Computed values

BaSrZr2O6 (space group I-42m) | PBEsol | theoretical minimum direct energy gap 3.522 eV
TiPt₂S₅Se (space group P3m1, #156) | r²SCAN+D3(BJ) | theoretical minimum direct energy gap 0.443 eV
K2SrPbGe2O7 (space group P3) | HSE06 | theoretical minimum direct energy gap 4.812 eV | median ħω of optical transitions 10.12 eV
C24H16F4I2N2 (space group P-1) | r²SCAN+D3(BJ) | theoretical minimum direct energy gap 3.447 eV
zinc silicate phase II, at 5 GPa | HLE17 | theoretical minimum direct energy gap 4.336 eV; vs observed: Zn2SiO4 (willemite, R-3) at ambient pressure: band gap 5.4 eV
cesium hexafluorosilicate (Cs₂SiF₆) (space group Fm3̄m, #225) | TASK | theoretical minimum direct energy gap 10.96 eV
SrIn₂SnO₆ (space group R3̄, #148), +1% biaxial strain in the (0001) plane, other dimensions held | HSE06 | theoretical minimum direct energy gap 3.865 eV | E(ε) − E(0) 2.864 meV/atom | mean in-plane stress (negative in compression) 3.205 GPa
C₁₈H₁₄O₂Se₂ (space group P1̄, #2) | sX-LDA | theoretical minimum direct energy gap 1.241 eV